Computed values

- belovite-type NaSr3Gd(PO4)3F: r2SCAN shifted to the HSE06 gap direct-transition absorption onset at α = 1 × 10⁴ cm⁻¹ 7.31 eV, calculated onset–gap separation (E_onset − E_gap) 0.05 eV, direct-transition absorption onset at α = 10 × 10⁴ cm⁻¹ 9.57 eV, direct absorption coefficient at 589 nm 0.00 per μm, η_max of an ideal 0.5 μm thick solar cell (direct transitions only) 0.0 %
- Ag2 Ba1 In2 La2 (R-3m, rhombohedral): DFT (r2SCAN) ρλ along the worst axis 37.7 ×10⁻¹⁶ Ω m²